Calculations on TiIrAl5 (space group P4/mmm) with HISS yield a K_0 of 134 GPa. Calculations on LiAlS2 (lithium aluminum disulfide) (space group P3m1) with DFT (PBEsol) yield a K_0 of 64 GPa. With MACE-MPA-0 (machine-learned potential), we obtain for MgTaZn2 (space group Fm-3m) a K_0 of 90 GPa. Calculations on Ba5Sb2OTe (space group P4/mmm) with MACE-MPA-0 (machine-learned potential) yield a K_0 of 32 GPa. With r2SCAN meta-GGA, we obtain for Ca4PI5 (space group C2/m) a K_0 of 20 GPa. Calculations on InBAl6N8 (space group P3m1) with PET-MAD-S 1.6 (machine-learned potential) yield a K_0 of 193 GPa. Calculations on Ta5Pt (space group C2/m) with SevenNet-0 (machine-learned potential) yield a K_0 of 209 GPa. Calculations on V3Cr7W2 (space group Immm) with DFT (PBEsol) yield a K_0 of 267 GPa. With MACE-MPA-0 (machine-learned potential), we obtain for MgScGe2 (space group P4/mmm) a K_0 of 71 GPa. Calculations on Ti2Ru4RhAl3 (space group P4mm) with PET-OMat-S (machine-learned potential) yield a K_0 of 197 GPa. Calculations on LiIBr2 (space group P63/mmc) with SevenNet-l3i5 (machine-learned potential) yield a K_0 of 15 GPa. Calculations on Ta2TiMo3 (space group P4/mmm) with PET-OMat-S (machine-learned potential) yield a K_0 of 198 GPa.